First-principles data

At the r2SCAN+D3(BJ) level, C$_{18}$H$_{18}$Br$_{2}$N$_{2}$O$_{2}$ (P$\bar{1}$, triclinic) (at p = 1 GPa) shows a lowest zone-centre optic mode frequency (negative when imaginary) of 42.75 cm^-1.